Q: What does DFT-r2SCAN give for a substitutional sodium impurity at the aluminum site in AlSb (F-43m) (net charge -2 e)?
A: The separation between the sodium atom and each of its 4 nearest antimony atoms is 2.84 angstrom and the Na–Sb stretching force constant for the 4 nearest Sb neighbors is 3.2 eV/Å².